Computed values

| Formula | Space group | Theory | Result |
|---|---|---|---|
| CsV3O(PO4)(P2O7)2 | Cm | hybrid DFT (HSE06) | max. abs. magnetic moment per V atom (within atomic spheres) 0.81 μB |
| FrRuS2O8 | C2/m | hybrid DFT (HSE06) | max. abs. magnetic moment per Ru atom (within atomic spheres) 0.65 μB |
| Sc2LiI6 | P-1 | hybrid DFT (HSE06) | max. abs. magnetic moment per Sc atom (within atomic spheres) 0.34 μB |
| Ni3Na2O6 | P-1 | hybrid DFT (HSE06) | max. abs. magnetic moment per Ni atom (within atomic spheres) 0.85 μB |
| InFeF6 | R-3 | hybrid DFT (HSE06) | max. abs. magnetic moment per Fe atom (within atomic spheres) 4.15 μB |
| Cr3NiP6Te2O24 | P1 | hybrid DFT (HSE06) | max. abs. magnetic moment per Cr atom (within atomic spheres) 2.46 μB; max. abs. magnetic moment per Ni atom (within atomic spheres) 1.69 μB; max. abs. magnetic moment per Te atom (within atomic spheres) 0.18 μB |
| C12H14CuN4O5 | C2 | hybrid DFT (HSE06) | max. abs. magnetic moment per Cu atom (within atomic spheres) 0.74 μB |
| TiGaI4 | C2/m | hybrid DFT (HSE06) | max. abs. magnetic moment per Ti atom (within atomic spheres) 0.97 μB |
| CuNiCo4S8 | F-43m | hybrid DFT (HSE06) | max. abs. magnetic moment per Ni atom (within atomic spheres) 1.38 μB |
| CdKRb2F6 | P-1 | hybrid DFT (HSE06) | max. abs. magnetic moment per F atom (within atomic spheres) 0.23 μB; max. abs. magnetic moment per Cd atom (within atomic spheres) 0.23 μB |
| MoCrYO6 | P-31c | hybrid DFT (HSE06) | max. abs. magnetic moment per Cr atom (within atomic spheres) 2.43 μB |
| IrScO4 | P2_1/c | hybrid DFT (HSE06) | max. abs. magnetic moment per Ir atom (within atomic spheres) 0.81 μB; max. abs. magnetic moment per O atom (within atomic spheres) 0.32 μB |
| NbFr2AtBr5 | I4mm | hybrid DFT (HSE06) | max. abs. magnetic moment per Nb atom (within atomic spheres) 0.70 μB |
| RbNi4(PO4)3 | Pnnm | hybrid DFT (HSE06) | max. abs. magnetic moment per Ni atom (within atomic spheres) 1.73 μB |
| usovite-type Fe2CuCaBa2F14 | - | hybrid DFT (HSE06) | max. abs. magnetic moment per Fe atom (within atomic spheres) 4.09 μB; max. abs. magnetic moment per Cu atom (within atomic spheres) 0.81 μB; max. abs. magnetic moment per F atom (within atomic spheres) 0.11 μB |
| Co2MnO6 | Cmce | hybrid DFT (HSE06) | max. abs. magnetic moment per Mn atom (within atomic spheres) 2.65 μB; max. abs. magnetic moment per Co atom (within atomic spheres) 1.07 μB |
| RbBaC2O6 | C2/c | hybrid DFT (HSE06) | max. abs. magnetic moment per O atom (within atomic spheres) 0.12 μB |
| SrMn2P2O8 | R-3 | hybrid DFT (HSE06) | max. abs. magnetic moment per Mn atom (within atomic spheres) 4.22 μB |
| Cr2MnNiO6 | R3 | hybrid DFT (HSE06) | max. abs. magnetic moment per Mn atom (within atomic spheres) 2.71 μB; max. abs. magnetic moment per Cr atom (within atomic spheres) 2.47 μB; max. abs. magnetic moment per Ni atom (within atomic spheres) 1.66 μB |
| VSbO2Br | P2_1/m | hybrid DFT (HSE06) | max. abs. magnetic moment per V atom (within atomic spheres) 2.26 μB |
| PdNi3Se6 | R3 | hybrid DFT (HSE06) | max. abs. magnetic moment per Ni atom (within atomic spheres) 1.19 μB |
| CrMgTlF6 | Ima2 | hybrid DFT (HSE06) | max. abs. magnetic moment per Cr atom (within atomic spheres) 2.41 μB |
| VO3 | C2/m | hybrid DFT (HSE06) | max. abs. magnetic moment per O atom (within atomic spheres) 0.56 μB |
| CrIn2RbF6 | Pnnm | hybrid DFT (HSE06) | max. abs. magnetic moment per Cr atom (within atomic spheres) 2.44 μB |